Calculations on vanadium (V, which isn't a vacancy) on Si's site next to interstitial H in 4H-SiC (space group P63mc) (4H polytype, charge 0, spin 1, on the quasi-cubic site of Si, about Cs symmetry, nucleus: Si with 4 C at 1.84 to 1.89 Å, 3.12 Å from the atom with the most spin, mean of 2 alike) with HSE06 yield a site spin magnetisation (Voronoi-cell integration) of 0.005 electrons, an atomic s spin population ρs (PAW sphere) of 0.001 electrons and a spin-up minus spin-down p occupation in the atom's PAW sphere of 0.002 electrons.